Computed values

At the DFT-PBEsol level, Ta<sub>Cu</sub> in ilmenite-type CuVO<sub>3</sub> (space group R-3, #148) (1 of 8 replaced) (remark: doubtful: the cell isn't fully relaxed) shows a substitution energy of -3.51 eV.
At the r2SCAN+SOC level, the (110) surface of TiRu2Ge (space group Fm-3m) (6.4 Å film) (remark: doubtful) shows a density of states N(E) averaged over approximately E<sub>F</sub> ± 0.2 eV of 0.686 states/eV per atom.
At the DFT-r2SCAN level, the (110) surface of PdAl2 (space group Fm-3m) (14.6 Å film) shows a mean distance to the closest neighbouring atom of 2.522 Å, a distance between the top and bottom atomic planes of the slab of 12.42 Å and a shortest interatomic contact of 2.482 Å.
According to DFT-HSE06, the (100) surface of Ag4Cu (space group C2/m) (9.4 Å film) has a computed band gap of 0.00 eV.
At the r2SCAN+SOC level, neutral Y<sub>Al</sub> in YCu<sub>3</sub>Al<sub>2</sub> (space group P6/mmm, #191) (54 atoms/cell) shows a density of states N(E) averaged over approximately E<sub>F</sub> ± 0.4 eV of 0.400 states/eV per atom.
At the DFT-r2SCAN level, Cu substituting for Al (next to 3 C) in Al6C3N2 (space group R-3m) (16.7% Cu) shows a cell length a of 3.192 Å, a lattice parameter c of 41.56 Å, an avg. dopant–NN distance (3 neighbors) of 1.952 Å and a change in average atomic volume of -0.845 %.
At the DFT-HSE06 level, Ni4AgPdSn8 (space group C2/m) shows an E<sub>f</sub> of -0.26 eV per atom.
According to mBEEF, a RbAgHgTe<sub>2</sub>(100) slab (space group C2/m, #12) (6.9 Å thin film) (remark: doubtful: it includes the strain energy of another functional's geometry) has a γ<sub>surf</sub> of 0.13 J/m2.
According to DFT-PBEsol, H<sub>O</sub> (next to 1 Ti) in Ba<sub>3</sub>ZrTi<sub>2</sub>O<sub>9</sub> (space group Amm2, #38) (1 of 18 replaced) has a computed maximum gap around the Fermi energy of 2.073 eV and a computed electronic gap between occupied and empty levels of 0.000 eV.
According to DFT-r2SCAN, neutral Va<sub>B</sub> (site 2 of 2) in β-mercury tetraborate (48 atoms/cell) has a total magnetic moment per cell of 3 Bohr magnetons and a maximum local spin moment of 0.575 Bohr magnetons.
According to HSEsol, a ZrGe<sub>2</sub>O<sub>6</sub>(10-10) slab (space group P-31m, #162) (12.7 Å thin film) (remark: doubtful: it includes the strain energy of another functional's geometry) has a γ<sub>surf</sub> of 1.77 J/m2.
At the r2SCAN+SOC level, neutral Va<sub>Si</sub> in YRh<sub>2</sub>GaSi (space group P4/nmm, #129) (30-atom supercell, referenced to the pure elements) (remark: doubtful: it includes the strain energy of another functional's geometry) shows a formation energy E<sub>f</sub> of 3.17 eV.